Calculations on AgBiTeO6 (space group P-31c) with DFT-r2SCAN yield a silver 4d density of states at the Fermi energy per eV per silver atom of 0.58, a bismuth 6s density of states at the Fermi energy per eV per bismuth atom of 0.007, a bismuth 6p density of states at the Fermi energy per eV per bismuth atom of 0.001, a tellurium 5s density of states at the Fermi energy per eV per tellurium atom of 0.002, a tellurium 5p density of states at the Fermi energy per eV per tellurium atom of 0.002 and an oxygen 2p density of states at the Fermi energy per eV per oxygen atom of 0.052.
With DFT-r2SCAN, we obtain for SrPd3Au9 (space group C2/m, No. 12) a strontium 4d density of states at the Fermi energy per eV per strontium atom of 0.21, a palladium 4d density of states at the Fermi energy per eV per palladium atom of 0.32 and a gold 5d density of states at the Fermi energy per eV per gold atom of 0.095.